| Compound | Space group | Case | Functional | Remark | Minimum eigenvalue of the acoustic tensor at 17.5% shear strain [GPa] |
|---|---|---|---|---|---|
| TaAl₃ | I4/mmm, tetragonal | D0₂₂, (110)[11̄0] shear, other stress components relaxed | DFT (r2SCAN) | past the first instability in r2SCAN | 19.0 |